Calculated properties

- Co₅Ag₃ (P3m1), substitutional Au impurity at the Ag site (AuAg) (site 2 of 3), 16.7% Au substitution: WC N(E) within ~0.4 eV of EF 0.951 states/eV per atom, spin polarization near EF -67.08 %, net μ_spin per cell 17.32 μB, max. atomic spin moment ms 1.793 μB
- ZrPtZnIn (F-43m): PBEsol bulk elastic modulus 144 GPa